{"formula": "NbTaGe2Sb2", "sg": "P4mm, no. 99", "xc": "HSE06", "near-Fermi-level density of states (DOS, window half-width ≈ 0.4 eV) [states/eV per atom]": 0.192}
{"formula": "Ti-Mn-Fe-Al compound TiMnFeAl", "sg": "F-43m, no. 216", "case": "(1 1 0) surface plane, 6.2 Å film", "xc": "PBEsol", "remark": "doubtful", "γ_surf [J/m^2]": 2.54}
{"formula": "barium scandium arsenide BaSc2As2", "sg": "I4/mmm, no. 139", "case": "(1 0 1) surface plane, 8.3 Å film", "xc": "PBEsol", "γ_surf [J/m^2]": 0.92}
{"formula": "YIrGa", "sg": "Pnma", "case": "Ti substituting for Y, 1 in 8", "xc": "r²SCAN+SOC", "near-Fermi-level density of states (DOS, window half-width ≈ 0.4 eV) [states/eV per atom]": 0.529}